Formula, Symmetry, System, Method, Remark, Lattice parameter c [angstrom]
La2Pt2CuAuZn4, P-4m2, 1 + 1 superlattice, DFT-r2SCAN, doubtful, 11.18